Calculated properties

reaction Ru(cymene)(chd)* → Ru(cymene)* + chd* on Ru(10-15) precovered with 11.8 H per nm², 1.69 nm² cell, chd: 1,3-cyclohexadiene, cymene: p-cymene
functional: harmonic transition-state theory on rev-vdW-DF2
remark: this method missed its lab check on clean surfaces' barriers; the barrier may be far too high, as the path may not begin at the reactant's lowest pose; may be too fast, as any rise to the separated fragments isn't counted
log₁₀ of the reaction probability per gas-surface collision at 300 °C, without blocking by the layer: 0.0